First-principles data

Task: estimate the SevenNet-l3i5 (machine-learned potential) result for a neutral In-on-Al antisite (site 1 of 2) in Al₂GaInO₆ (space group #146) (40-atom supercell, elemental reference states).
Answer: formation energy 4.36 eV

Task: estimate the r²SCAN result for the neutral Si vacancy in Ir₇Sc₄Si₆ (space group #229) (34-atom supercell, elemental reference states).
Answer: formation energy 3.68 eV

Task: estimate the r²SCAN result for the neutral N vacancy (next to 3 Nb and 3 Ta) in Nb₂TaTiN₄ (space group #156) (32-atom supercell, elemental reference states).
Answer: formation energy 4.63 eV

Q: What does PET-OMat-S (machine-learned potential) give for a neutral native Ga interstitial in AlGaIn₂P₄ (space group #156) (32-atom supercell, elemental reference states)?
A: The formation energy is 1.98 eV.

Q: What does GGA-PBEsol give for the neutral Te vacancy in SnPbSTe (space group #160) (28-atom supercell, elemental reference states) (remark: doubtful)?
A: The formation energy is 1.47 eV.

Task: estimate the GGA-PBEsol result for the neutral Zn vacancy in InZn₂CuSe₄ (space group #121) (32-atom supercell, elemental reference states).
Answer: formation energy 2.23 eV

Q: What does GGA-PBEsol give for the neutral Ba vacancy in cubic barium zirconate (space group #221) (40-atom supercell, elemental reference states)?
A: The formation energy is 8.70 eV.

Q: What does GGA-PBE give for a neutral Ir-on-Al antisite in B2 IrAl (Al-rich environment, 32 atoms per supercell) (remark: doubtful)?
A: The formation energy is 5.60 eV.